Rb₂TcCl₆ (space group #225) by r2SCAN+rVV10 → net moment 0.00 μB/atom
CoSO₄·H₂O (space group #15) by r2SCAN+U → density 3.24 g/cm³, energy above competing phases -31 meV/atom; vs experimental value: density 3.13 g/cm³ (given as specific gravity)